{"formula": "C", "sg": "Fd-3m", "case": "As on C's site next to interstitial C, charge 0, spin 1/2, about Cs symmetry", "xc": "PBEsol on HSE06 geometries", "remark": "its atoms moved far from the named sites", "total arsenic spin population [electrons]": 0.00, "total carbon spin population [electrons]": 1.00}
{"formula": "cubic GaAs", "case": "sulfur–oxygen defect pair (S_As–O_As), +1 charge state, S = 1/2, symmetry close to Cs", "xc": "HSE", "remark": "this charge is never the stable one", "total arsenic spin population [electrons]": 0.29, "total gallium spin population [electrons]": 0.57, "total oxygen spin population [electrons]": 0.08, "total sulfur spin population [electrons]": 0.06}
{"formula": "wurtzite GaN", "sg": "P6_3mc", "case": "calcium–arsenic defect pair (Ca_Ga–As_N), defect charge 0, electron spin 1/2, point symmetry close to C_3v", "xc": "PBEsol on HSE06 geometries", "total arsenic spin population [electrons]": 0.49, "total calcium spin population [electrons]": 0.08, "total gallium spin population [electrons]": 0.06, "total nitrogen spin population [electrons]": 0.37}